DFT results

PBEsol predicts that CdHg5Te6 (P31m, no. 157) has an energy of mixing from HgTe and CdTe in the P63mc structure of 2.055 meV/atom. PET-OMAD-S (machine-learned potential) gives Cd2HgTe3 (Cmc21, no. 36) an energy of mixing from HgTe and CdTe in the P63mc structure of 2.916 meV/atom.